Calculated properties

According to DFT (LDA), MoSeTe (#156) (remark: doubtful: it includes the strain energy of another functional's geometry) has a heat of formation of -0.48 eV/atom. According to PET-MAD-S 1.6 (machine-learned potential), AlGa3N3P (#156) has a heat of formation of -0.54 eV/atom.